r2SCAN gives VFeB6 (Pmn21, orthorhombic) a mean energy for a set of vacant lattice sites of 0.46 eV.
r2SCAN predicts that Sc2Zr2Mn3Ni3Ru2 (P-6m2, hexagonal) has a mean energy for a set of vacant lattice sites of 2.10 eV.
PBEsol gives ScTi2Al3 (Cmmm, orthorhombic) a mean energy for a set of vacant lattice sites of 1.65 eV.
PBEsol predicts that Hf4TaGe3 (I4/mcm, tetragonal) has a mean energy for a set of vacant lattice sites of 2.20 eV.